Calculated properties

Within r2SCAN+rVV10, the (310) surface of Cs2CuO2 (I4/mmm) is found to have a surface energy of 0.3 J/m2.
The (10-12) surface of InZr3N2 (P63/mmc) was studied in DFT-r2SCAN, where its surface energy equals 1.6 J/m2.
Within DFT-r2SCAN, ditin trioxide(0001) surface (R-3) is found to have a surface energy of 0.0 J/m2.
The (110) surface of HgIn2GeAs4 (I-42m) was studied in r2SCAN+rVV10, where its surface energy equals 0.7 J/m2.
Within DFT-r2SCAN, the (101) surface of NdCd12 (I4/mmm) is found to have a surface energy of 0.7 J/m2.
wurtzite lanthanum mononitride(0001) surface was studied in r2SCAN+rVV10 (remark: may be polar), where its surface energy equals 1.0 J/m2.
Within DFT-r2SCAN, Cu<sub>4</sub>Ca<sub>3</sub>Si<sub>4</sub>(015) surface (Immm) is found to have a surface energy of 1.1 J/m2.
Within DFT-r2SCAN, InMgF<sub>5</sub>(10-2) surface (C2/c) is found to have a surface energy of 0.6 J/m2.
MoBi<sub>6</sub>O<sub>12</sub>(102) surface (P2<sub>1</sub>) was studied in DFT-r2SCAN, where its surface energy equals 0.4 J/m2.
Within r2SCAN+rVV10, AlZnON(012) surface (Pmc2<sub>1</sub>) (remark: may be polar) is found to have a surface energy of 2.1 J/m2.
GdLa<sub>2</sub>O<sub>3</sub>(10-13) surface (P-3m1) was studied in DFT-r2SCAN, where its surface energy equals 1.0 J/m2.
Within DFT-r2SCAN, Hf<sub>5</sub>Te<sub>4</sub>(110) surface (I4/m) is found to have a surface energy of 0.5 J/m2.
Cu<sub>2</sub>YSi<sub>2</sub>(102) surface (I4/mmm) was studied in DFT-PBEsol, where its surface energy equals 1.7 J/m2.
The (311) surface of rock-salt HgTe (Fm-3m) was studied in r2SCAN+rVV10 (remark: perhaps lowered by a distortion), where its surface energy equals 0.4 J/m2.
The (210) surface of MgSc2S4 (Fd-3m) was studied in DFT-r2SCAN, where its surface energy equals 0.8 J/m2.
Within DFT-r2SCAN, In<sub>3</sub>Pd<sub>2</sub>(11-20) surface (P-3m1) is found to have a surface energy of 0.9 J/m2.
Within DFT-r2SCAN, ZnCuAgGeTe<sub>4</sub>(213) surface (I-4) is found to have a surface energy of 0.4 J/m2.
Within DFT-r2SCAN, Ta<sub>2</sub>Ba<sub>4</sub>O<sub>9</sub>(11-22) surface (P-62m) (remark: may be polar) is found to have a surface energy of 0.7 J/m2.
Within DFT-r2SCAN, the (110) Al8BiP7 surface (F-43m) is found to have a surface energy of 0.8 J/m2.
Within DFT-r2SCAN, the (001) surface of Sr2InNbO6 (P21/c) is found to have a surface energy of 1.2 J/m2.
Zn<sub>3</sub>SeS<sub>2</sub>(33-1) surface (Cc) was studied in r2SCAN+rVV10, where its surface energy equals 0.6 J/m2.
Within DFT-r2SCAN, Rh<sub>2</sub>CaSi(110) surface (Pnma) is found to have a surface energy of 1.3 J/m2.
Within DFT-r2SCAN, the (310) surface of Ti5N2 (C2/c) is found to have a surface energy of 2.5 J/m2.
BeRh(110) surface (Pm-3m) was studied in DFT-PBEsol, where its surface energy equals 2.6 J/m2.
GaPSe<sub>2</sub>S<sub>2</sub>(20-1) surface (C2) was studied in DFT-r2SCAN, where its surface energy equals 0.4 J/m2.
Within r2SCAN+rVV10, Bi<sub>2</sub>Pb<sub>2</sub>Ba(0001) surface (R-3m) is found to have a surface energy of 0.3 J/m2.
The (301) surface of β-Sn (I41/amd) was studied in DFT-r2SCAN (remark: perhaps lowered by a distortion), where its surface energy equals 0.5 J/m2. When Sn (I41/amd) is measured, the mean surface energy is 0.68 J/m² (at the melting point).
TlNa<sub>7</sub>(110) surface (Fm-3m) was studied in DFT-r2SCAN (remark: perhaps lowered by a distortion), where its surface energy equals 0.2 J/m2.
ZnCu<sub>2</sub>SiTe<sub>2</sub>Se<sub>2</sub>(112) surface (Fmm2) was studied in r2SCAN+rVV10, where its surface energy equals 0.5 J/m2.
InPd<sub>5</sub>P(113) surface (P4/mmm) was studied in DFT-r2SCAN, where its surface energy equals 1.5 J/m2.
The (011) surface of Ba4N2Cl5 (Immm) was studied in r2SCAN+rVV10, where its surface energy equals 0.3 J/m2.
Within DFT-r2SCAN, Cu<sub>2</sub>B<sub>2</sub>SeS<sub>3</sub>(210) surface (C2) is found to have a surface energy of 0.4 J/m2.